PBEsol on HSE06 geometries gives the O_As-V_Ga complex in cubic GaAs (charge 0, spin 1, about Cs symmetry, nucleus: As with 4 Ga at 2.45 to 2.48 Å, 4.13 Å from the atom with the most spin, mean of 2 alike) (remark: the isotropic part lacks core polarization; in a test radical the isotropic part was over 25% off the all-electron value) an isotropic hyperfine coupling to arsenic-75 of 10.4 MHz and a ⁷⁵As anisotropic hyperfine constant b (A∥ = a + 2b) of 6.31 MHz.